Simulation summary

GeH4 adsorbed on GaN(0001), with NH2 on three in four of the top Ga atoms and NH3 on the rest, coverage 0.95 per nm², intact | r2SCAN+rVV10 (remark: the slab has an unscreened polarization field) | shortest nonbonded distance from adsorbate Ge to surface N: 3.37 Å | largest change in Ge-H bond length on adsorption: 0.006 Å